Calculated properties

At the ωB97M-V/SMD//B3LYP-D4 with no outer waters level, aqueous [RuO(C2O4)(H2O)3] (octahedral, triplet, ligand bound by 2 carboxyl O; ligand, in any protonation state: oxalate) shows a HOMO energy of -9.359 eV, an E_LUMO (possibly a diffuse state) of -0.484 eV, a continuum solvation energy of -264.1 kJ/mol and a total dipole moment of 22.12 D.
At the r2SCAN on r2SCAN+rVV10 geometries level, a Cl atom (bonded to Si; one of 2 alike) of intact adsorbed Si2Cl6 on clean W(110) surface (adsorbate coverage of 0.88 per nm²) (remark: at best metastable, as a reacted form is lower) shows a net Bader charge of the chlorine atom in the ground state of -0.72 e.
According to r2SCAN+rVV10 on rescaled PBEsol geometries, a foreign Ga atom on the (111) crystal face of Cu in Fm-3m (unreconstructed Cu(557), A steps ({100} microfacets), 12.4 Å wide terraces, 1 Ga atom per 7.6 Å of step edge, with respect to Ga replacing a first-layer Cu atom in the middle of the terrace) (remark: not checked against measurements; sensitive to the k-mesh) has a site energy for substitution of a step-edge Cu atom of -0.04 eV, a site energy for substitution of a top-layer Cu atom at the foot of the step of 0.19 eV, a site energy as a step-attached adatom (extra Cu atom referenced to the bulk) of 0.22 eV and a terrace adatom site energy E_site (bulk reference for the extra host Cu atom) of 0.94 eV.
At the r2SCAN+rVV10 level, the ligand transfer F* + SiBr4 → Br* + SiFBr3, which hands Br to a top Zn atom (originally bonded to 5 F) on ZnF2(110) facet (periodic surface cell, 1.65 nm² in area) shows a ΔZPE of activation from the adsorbed state of -0.02 eV, a zero-point vibrational energy correction to the TS energy, with separated reactants as the zero of energy of -0.01 eV, a zero-point energy contribution to the adsorption energy prior to reaction of 0.01 eV and a zero-point vibrational energy correction to the overall reaction energy, separated reactants to separated products of 0.01 eV.
At the RPBE//r2SCAN+rVV10 level, the reaction Ga-O-H* + SiH3(NiPr2) → Ga-O-SiH3* + HNiPr2 (next cycle's ligand exchange; following O-H* + GaMe3 → O-GaMe2* + CH4 and then O-GaMe2* + H2O → O-GaMe(OH)* + CH4 and then O-GaMe(OH)* + H2O → O-Ga(OH)2* + CH4; the grafted Ga is bonded to one O and one OH of the surface) on α-cristobalite SiO2(101) with 4.9 single silanols per nm² (1.63 nm² cell) (remark: not checked against measurements; the reference surface relaxed to a lower form; the starting fragment isn't quite the equation's) shows an adsorption energy E_ads of the reactant (negative = exothermic) of 0.16 eV, a reaction energy after byproduct desorption, relative to the separated reactants of -0.63 eV, a reaction energy from isolated reactants to adsorbed products (before desorption) of -0.26 eV and a desorption energy of the gas-phase product of -0.37 eV.
According to HISS, Se_O in monoclinic ZrO2 in P2_1/c (at the O site with 3 Zr neighbors (average distance 2.09 Å), spin moment 0 μB in the +2 charge state and 1 μB in the +1 charge state, with the +2 charge state in a metastable structure) (remark: it has rearranged away from the named sites; one charge is never the lowest (negative U)) has a ΔQ in the one-dimensional configuration coordinate diagram (+2/+1) of 4.52 amu^½ Å and a maximum displacement of any atom between the q = +2 and q = +1 geometries of 0.38 angstrom.
According to r2SCAN molecular dynamics, the recoil ejection of Br from the surface of initially adsorbate-free Al(110) slab with Br added at an areal density of 2.2 nm⁻² (kick along the outward normal to the Br atom, which has 1 Br-Al bond to the surface and is outermost, 0.90 nm² cell at 0 K, one trajectory after a recoil of 3.346 eV, the departing fragment being the kicked atoms with any ligands that hung on them, less any that have broken away) has a retarding force on the leaving fragment at 21.57 fs of 1.90 eV/Å, a retarding force on the leaving fragment at 40.65 fs of 1.92 eV/Å, a retarding force on the leaving fragment at 71.81 fs of 2.05 eV/Å, a retarding force on the leaving fragment at 124.84 fs of -3.70 eV/Å, a retarding force on the leaving fragment at 156 fs of 1.91 eV/Å and a retarding force on the leaving fragment at 239.95 fs of -3.72 eV/Å.
According to harmonic transition-state theory on rev-vdW-DF2, the reaction Rh(acac)(cod)* → Rh(acac)* + cod* on Rh(211) precovered with 1.1 acac per nm² (1.78 nm² cell, acac: acetylacetonate, cod: 1,5-cyclooctadiene) (remark: this method missed its lab check on clean surfaces' barriers; the barrier may be far too high, as the path may not begin at the reactant's lowest pose; close to its periodic image, so may depend on the cell's size; DFT didn't follow the whole path; may be too fast, as any rise to the separated fragments isn't counted) has a log10(k1/s⁻¹), forward step, T = 200 °C of 1.7, a log10(k1/s⁻¹), forward step, T = 300 °C of 3.8, a log10(k1/s⁻¹), forward step, T = 400 °C of 5.2 and a log10 of the reactive uptake coefficient at 300 °C, excluding site blocking by the layer of 0.0.
At the RPBE ΔSCF on r2SCAN+rVV10 geometries level, a C atom (bonded to H, 2 C and Hf, and to 3 Ta of the surface) of intact adsorbed HfCp(NMe2)3 on clean Ta(110) surface (adsorbate coverage of 0.81 per nm²) (remark: not checked against measurements; partly dissociated, with a bond stretched by over 18%) shows a core-level C 1s binding-energy shift (relative to C bonded to H, 2 C and Hf in gaseous HfCp(NMe2)3, after adding the adsorbate-free surface's work function) of 0.06 eV.
At the harmonic transition-state theory on r2SCAN+rVV10//rev-vdW-DF2 level, the reaction Ir(EtCp)(chd)* → Ir(chd)* + (EtCp)* on Ir(211) precovered with 5.5 H per nm² (1.82 nm² cell, chd: 1,3-cyclohexadiene) (remark: the same calculation in rev-vdW-DF2 missed its lab check on clean surfaces' barriers; an adsorbate's ring lies on the surface, and has nearly left its metal; may be too fast, as any rise to the separated fragments isn't counted) shows a log10(k1/s⁻¹), forward step, T = 200 °C of 11.4, a log10(k1/s⁻¹), forward step, T = 300 °C of 11.7 and a log10(k1/s⁻¹), forward step, T = 400 °C of 11.9.
According to r²SCAN, diffusion of the pair of substitutional Ag and a vacancy on Al sites along the Σ5 (310)[001] symmetric tilt grain boundary in L12 Al3Sc (remark: not checked against measurements) has an energy change on moving the defect from bulk Al3Sc to the boundary (negative if energetically favourable) of -1.54 eV.
At the HISS level, the (C_O + Sn_Hf) complex in monoclinic HfO2 in P2_1/c (4-fold Hf-coordinated O site, mean distance 2.20 Å, total magnetic moment 1 μB for q = -1 and 0 μB for q = -2) (remark: one charge is never the lowest (negative U); the host also self-traps holes; such values missed their lab check) shows a PL band width W(0 K) for hole capture by the -2 state of 0.51 eV.
At the rev-vdW-DF2 level, Al(C2H5)2(hfac) adsorbed on Al/Cu-terminated θ-CuAl2(101) (hfac: hexafluoroacetylacetonate) (remark: this method missed its lab check on binding energies) shows a harmonic-oscillator adsorption free energy at 10 Pa, 200 °C of -0.25 eV, a harmonic-oscillator adsorption free energy at 10 Pa, 300 °C of 0.08 eV and a harmonic-oscillator adsorption free energy at 10 Pa, 400 °C of 0.41 eV.
According to rev-vdW-DF2, the reaction cyclo[C(CH3)(SiCl3)CHCHCHCH]* → (MeCp)* + SiCl3* on Si-terminated HfSi(210) (axes b < c < a) has a C–Si distance in the transition state, breaking bond of 2.37 angstrom, an absolute value of the transition-state imaginary frequency, frozen slab of 183 1/cm, a net Bader charge of the adsorbate at the transition state of -1.39 e and a zero-point vibrational energy correction to the forward reaction barrier of -0.06 eV.
At the binary-encounter-Bethe (BEB) theory on G0W0 levels//ωB97X-D3(BJ) level, gaseous Hf(NH2)(NMe2)3 (name: amidotris(dimethylamido)hafnium) (remark: not checked against measurements) shows a total EI cross section (8 eV) of 0.0140 Å², a total EI cross section (10 eV) of 1.21 Å², a total EI cross section (12 eV) of 2.86 Å², a total EI cross section (15 eV) of 6.34 Å², a total EI cross section (20 eV) of 14.0 Å² and a total EI cross section (30 eV) of 24.6 Å².
According to LAK on r2SCAN geometries, a Zn atom (bonded to 4 O; to 5 O without the defect; 3.32 Å from the defect) at an O vacancy holding one H (charge +1; as H on metal; the missing O was bonded to 3 In and 1 Zn; nearest metals In at 2.2 Å, In at 2.3 Å, Zn at 2.7 Å, In at 2.7 Å and Zn at 3.6 Å) in In-Ga-Zn oxide (amorphous, 10:1:1 metal atomic ratio) (remark: such values missed their lab check; a learned potential made the glass; the sign means little, as η is near 1) has a C_Q(⁶⁷Zn) of 20.8 MHz.
According to HISS, a Si vacancy with added H near the interface of pseudomorphic Si0.75Ge0.25 on Si(001) (3.4 Å on the silicon side of interface no. 1) (remark: one site in one model; shallow levels aren't counted) has a thermodynamically stable charge state for EF at the Si0.75Ge0.25 valence band maximum of 0.00 e and a stable charge state for the Fermi level at the Si0.75Ge0.25 conduction band minimum of -2 e.
According to ωB97X-D3(BJ), gaseous BMe2(CH2Ph)⁺ (doublet, cation of: (benzyl)dimethylborane) has a max. Hirshfeld spin population per Me ligand of 0.02 and a Hirshfeld spin population on the benzyl ligand of 0.89.
According to ωB97M-V/SMD//B3LYP-D4, OH⁻-mediated Si–N bond scission in the SiCN model cluster SiF3-N(CH3)SiH3 in water (3 extra explicit H2O, [etchant] = 1 M, associative alternative to the lowest pathway found) (remark: this method missed its lab check; ωB97M-V's Si-N barriers are far below those from measured etch rates) has a Gibbs free energy barrier at 25 °C (largest rise from the reactants or any preceding minimum) of 56.3 kJ/mol.
At the RPBE level, an isolated F adatom on the bare ZrN(100) surface (remark: not checked against measurements; the program warned about an electronic state) shows an atomic adsorption energy with respect to the isolated atom (negative means binding) of -5.801 eV.
At the PBEsol level, S_Al at the CSL interface between NiAl(110) and wurtzite AlN(000-1) with N termination of the AlN (1 solute per 0.93 nm², 8:11 surface unit cell match, twist angle 12.4°, AlN strain 3.7% and -2.7%) (remark: the same calculation in r2SCAN missed its lab check; an idealized interface, with no sites tried inside the AlN; a lower, rearranged form isn't counted; the conductor would break within itself first) shows a change in ideal work of separation per segregant atom, Rice-Wang thermodynamic model, segregant on the NiAl fracture surface (negative if embrittling) of -1.20 eV.
At the HSE06 ΔSCF on r2SCAN+rVV10 geometries level, a surface Y atom (bonded to 5 O, and to 2 O of the adsorbate; 1.4 Å below the adsorbate-free surface's top heavy atom) beside reacted acetylacetone (enol) (split into C5H7O2 (on Y) and H (on O)) on fluorinated (111)-oriented bixbyite Y2O3 surface with 3.1 μ-F per nm² (adsorbate coverage of 0.52 per nm²) (remark: its lab check passed, but had no case like this; its calibration, in a metal, may not carry over; other products may be lower; less sure for a transition metal in a compound) shows an Y 3d5/2 core ionization energy (relative to the vacuum level of the surface with no adsorbate, calibrated using one experimental peak) of 161.55 eV.
According to RPBE//rev-vdW-DF2, the dissociation of adsorbed Si3H8 into adsorbed SiH3SiH2 and SiH3 on Si-terminated Mo3Si(110) with 8.9 preadsorbed Cl atoms per nm² (slab area 1.35 × 10⁻¹⁴ cm² per cell) (remark: the layer rearranges into a higher form than its reference, and a lower one may exist; DFT didn't follow the whole path; it binds differently on the clean surface) has a change in transition-state energy from the clean surface, with both energies relative to the gas of 4.70 eV.
According to RPBE//rev-vdW-DF2, the formation of SiH3SiH2SiH2* and H* from Si3H8* on the Co/Si-terminated CoSi(100) slab at an initial coverage of 13.7 Si* per nm² (slab area 1.17 × 10⁻¹⁴ cm² per cell) has a reverse activation barrier from the separately adsorbed products of 2.11 eV and a TS energy vs. gas-phase reactant of 1.17 eV.